According to GGA-PBE, AlP (R3̄m, no. 166) (on the lattice of GaP) has a mean distance to the nearest neighbour of 2.305 Å and a mean distance from the Al site to its 4 nearest neighbours of 2.433 Å.

At the r²SCAN level, MgCu2SiSe4 (Pmn21) (-4.5% uniaxial strain along [100]) shows a mean electron mass of 0.17 m_e.

According to PET-MAD-S 1.6 (machine-learned potential), ordered Na₀.₈Li₀.₂F (I4/mmm, no. 139) has a bulk modulus of 56 GPa.

According to r²SCAN, a sheet of VSnS4 (+2% biaxial strain in its plane) has a computed band gap of 0.0 eV.